{"formula": "ordered Mg0.75Zn0.25O", "sg": "#221", "case": "neutral V(Mg), calculated in a cell of 32 atoms", "xc": "DFT-PBEsol", "average outward movement of the atoms coordinating the defect site [Å]": 0.112, "max. displacement of host atoms [Å]": 0.122}
{"formula": "ordered Sn0.2Si0.8C", "sg": "#160", "case": "neutral V(C) (site 4 of 5), calculated in a cell of 30 atoms", "xc": "DFT-PBE", "average outward movement of the atoms coordinating the defect site [Å]": -0.027, "max. displacement of host atoms [Å]": 0.203}